First-principles data

compound  space group  case  theory  remark  result
Li2CdSn  Fm-3m  r2SCAN structure  DFT-r2SCAN  the lattice has imaginary phonons at 295 K in one or more functionals  ρλ at constant λ 12.3 ×10⁻¹⁶ Ω m²
LaPdHg  P-62m  relaxed using the r2SCAN functional  r2SCAN+SOC  -  a-axis ρ₀λ figure of merit in the constant-mean-free-path approximation 27.4 ×10⁻¹⁶ Ω m²; c-axis ρ₀λ figure of merit in the constant-mean-free-path approximation 11.9 ×10⁻¹⁶ Ω m²; ρλ product (constant mean free path, from the direction-averaged conductivity) 19.1 ×10⁻¹⁶ Ω m²
tetragonal LaC2  I4/mmm  r2SCAN structure  LAK  -  a-axis ρ₀λ figure of merit in the constant-mean-free-path approximation 15.0 ×10⁻¹⁶ Ω m²; c-axis ρ₀λ figure of merit in the constant-mean-free-path approximation 9.60 ×10⁻¹⁶ Ω m²; ρλ product (constant mean free path, from the direction-averaged conductivity) 12.6 ×10⁻¹⁶ Ω m²
Sc3P  Pnma  r2SCAN structure, axes c < a < b  DFT-HSE06  -  a-axis ρ₀λ figure of merit in the constant-mean-free-path approximation 116 ×10⁻¹⁶ Ω m²; ρ₀λ product along b (constant mean free path approximation) 47.0 ×10⁻¹⁶ Ω m²; c-axis ρ₀λ figure of merit in the constant-mean-free-path approximation 111 ×10⁻¹⁶ Ω m²; ρλ product (constant mean free path, from the direction-averaged conductivity) 77.0 ×10⁻¹⁶ Ω m²
Al6Re  Cmcm  at the r2SCAN equilibrium geometry, lattice constants ordered b < a < c  DFT-PBEsol  -  a-axis ρ₀λ figure of merit in the constant-mean-free-path approximation 51.5 ×10⁻¹⁶ Ω m²; ρ₀λ product along b (constant mean free path approximation) 25.9 ×10⁻¹⁶ Ω m²; c-axis ρ₀λ figure of merit in the constant-mean-free-path approximation 21.8 ×10⁻¹⁶ Ω m²; ρλ product (constant mean free path, from the direction-averaged conductivity) 28.9 ×10⁻¹⁶ Ω m²
YZnGa  P63/mmc  r2SCAN structure  DFT-r2SCAN  -  a-axis ρ₀λ figure of merit in the constant-mean-free-path approximation 17.7 ×10⁻¹⁶ Ω m²; c-axis ρ₀λ figure of merit in the constant-mean-free-path approximation 27.6 ×10⁻¹⁶ Ω m²; ρλ product (constant mean free path, from the direction-averaged conductivity) 20.1 ×10⁻¹⁶ Ω m²
ScNiC2  P4/nmm  relaxed using the r2SCAN functional  LAK  -  a-axis ρ₀λ figure of merit in the constant-mean-free-path approximation 13.8 ×10⁻¹⁶ Ω m²; c-axis ρ₀λ figure of merit in the constant-mean-free-path approximation 13.4 ×10⁻¹⁶ Ω m²; ρλ product (constant mean free path, from the direction-averaged conductivity) 13.6 ×10⁻¹⁶ Ω m²
B2 ScRu  Pm-3m  -  DFT-PBEsol  not checked against measurements  ρλ at constant λ 6.14 ×10⁻¹⁶ Ω m²
Sc4Rh7Ge6  Im-3m  relaxed using the r2SCAN functional  LAK  -  ρλ at constant λ 20.9 ×10⁻¹⁶ Ω m²
LaIr2B2C  I4/mmm  relaxed using the r2SCAN functional  DFT-r2SCAN  -  a-axis ρ₀λ figure of merit in the constant-mean-free-path approximation 11.2 ×10⁻¹⁶ Ω m²; c-axis ρ₀λ figure of merit in the constant-mean-free-path approximation 17.7 ×10⁻¹⁶ Ω m²; ρλ product (constant mean free path, from the direction-averaged conductivity) 12.8 ×10⁻¹⁶ Ω m²
Zr2InN  P63/mmc  relaxed using the r2SCAN functional  DFT-HSE06  -  a-axis ρ₀λ figure of merit in the constant-mean-free-path approximation 19.6 ×10⁻¹⁶ Ω m²; c-axis ρ₀λ figure of merit in the constant-mean-free-path approximation 16.2 ×10⁻¹⁶ Ω m²; ρλ product (constant mean free path, from the direction-averaged conductivity) 18.3 ×10⁻¹⁶ Ω m²
NaCl-type SnP  -  -  DFT-r2SCAN  not checked against measurements  ρλ at constant λ 9.18 ×10⁻¹⁶ Ω m²
Ru2B3  P63/mmc  -  RPBE  not checked against measurements  a-axis ρ₀λ figure of merit in the constant-mean-free-path approximation 13.4 ×10⁻¹⁶ Ω m²; c-axis ρ₀λ figure of merit in the constant-mean-free-path approximation 19.8 ×10⁻¹⁶ Ω m²; orientation-averaged ρ₀λ figure of merit in the constant-mean-free-path approximation 15.0 ×10⁻¹⁶ Ω m²
BaPdSb2  Cmcm  after r2SCAN structural relaxation, unit cell with a < c < b  LAK  without dispersion, so weakly bound layers or chains may lie too far apart  a-axis ρ₀λ figure of merit in the constant-mean-free-path approximation 25.6 ×10⁻¹⁶ Ω m²; ρ₀λ product along b (constant mean free path approximation) 72.4 ×10⁻¹⁶ Ω m²; c-axis ρ₀λ figure of merit in the constant-mean-free-path approximation 19.5 ×10⁻¹⁶ Ω m²; ρλ product (constant mean free path, from the direction-averaged conductivity) 28.8 ×10⁻¹⁶ Ω m²
K2Au3  Immm  crystal structure from r²SCAN, cell edges a, b, c in order of increasing length  LAK  -  a-axis ρ₀λ figure of merit in the constant-mean-free-path approximation 22.0 ×10⁻¹⁶ Ω m²; ρ₀λ product along b (constant mean free path approximation) 21.4 ×10⁻¹⁶ Ω m²; c-axis ρ₀λ figure of merit in the constant-mean-free-path approximation 58.7 ×10⁻¹⁶ Ω m²; ρλ product (constant mean free path, from the direction-averaged conductivity) 27.5 ×10⁻¹⁶ Ω m²
Heusler MgNi2In  -  -  RPBE  not checked against measurements  ρλ at constant λ 7.89 ×10⁻¹⁶ Ω m²
Hf2PdH2  I4/mmm  r2SCAN structure  LAK  -  a-axis ρ₀λ figure of merit in the constant-mean-free-path approximation 8.64 ×10⁻¹⁶ Ω m²; c-axis ρ₀λ figure of merit in the constant-mean-free-path approximation 8.24 ×10⁻¹⁶ Ω m²; ρλ product (constant mean free path, from the direction-averaged conductivity) 8.50 ×10⁻¹⁶ Ω m²
CaSn3  Pm-3m  relaxed using the r2SCAN functional  r2SCAN+SOC  the lattice has imaginary phonons at 295 K in one or more functionals  ρλ at constant λ 21.1 ×10⁻¹⁶ Ω m²
LuRu  Pm-3m  relaxed using the r2SCAN functional  r2SCAN+SOC  -  ρλ at constant λ 7.02 ×10⁻¹⁶ Ω m²
LuCd2  P6/mmm  -  DFT-HSE06  not checked against measurements; the lattice has imaginary phonons at 295 K in one or more functionals  a-axis ρ₀λ figure of merit in the constant-mean-free-path approximation 13.0 ×10⁻¹⁶ Ω m²; c-axis ρ₀λ figure of merit in the constant-mean-free-path approximation 7.72 ×10⁻¹⁶ Ω m²; orientation-averaged ρ₀λ figure of merit in the constant-mean-free-path approximation 10.6 ×10⁻¹⁶ Ω m²
Ca2Pd2In  C2/c  r2SCAN-relaxed structure, b < c < a  DFT-PBEsol  -  ρλ product (constant mean free path, from the direction-averaged conductivity) 30.4 ×10⁻¹⁶ Ω m²
Lu5Tl3  P63/mcm  r2SCAN structure  DFT-r2SCAN  -  a-axis ρ₀λ figure of merit in the constant-mean-free-path approximation 29.3 ×10⁻¹⁶ Ω m²; c-axis ρ₀λ figure of merit in the constant-mean-free-path approximation 28.1 ×10⁻¹⁶ Ω m²; ρλ product (constant mean free path, from the direction-averaged conductivity) 28.8 ×10⁻¹⁶ Ω m²
BaCd2  Imma  crystal structure from r²SCAN, cell edges a, b, c in order of increasing length  DFT-r2SCAN  -  a-axis ρ₀λ figure of merit in the constant-mean-free-path approximation 25.6 ×10⁻¹⁶ Ω m²; ρ₀λ product along b (constant mean free path approximation) 32.8 ×10⁻¹⁶ Ω m²; c-axis ρ₀λ figure of merit in the constant-mean-free-path approximation 31.9 ×10⁻¹⁶ Ω m²; ρλ product (constant mean free path, from the direction-averaged conductivity) 29.7 ×10⁻¹⁶ Ω m²
Li2AgIn  F-43m  relaxed using the r2SCAN functional  LAK  -  ρλ at constant λ 9.69 ×10⁻¹⁶ Ω m²